Simulation summary

compound  symmetry  method  formation energy [eV per atom]
Li6NBr3  Fm-3m  r²SCAN+rVV10  -1.2
Ti5OsSb  R3m  DFT-r2SCAN  -0.3